Computed values

the reaction Ir(C2H4)2(Cp)* + O* → Ir(cyclo[CCHCHCHCH])(C2H4)2* + OH* on Ir(211) was studied in rev-vdW-DF2 (remark: the barrier may be too low, as DFT didn't follow the whole path; the barrier may be far too high, as the path may not begin at the reactant's lowest pose), where its TS C···H distance (bond cleavage) equals 1.59 angstrom, its forming H-O bond distance at the TS equals 1.10 angstrom, its abs(ν_imag) at the TS, rigid slab equals 473 cm⁻¹, its q_Bader(ads) at the TS equals -0.82 e and its zero-point energy correction to the forward activation energy equals -0.15 eV.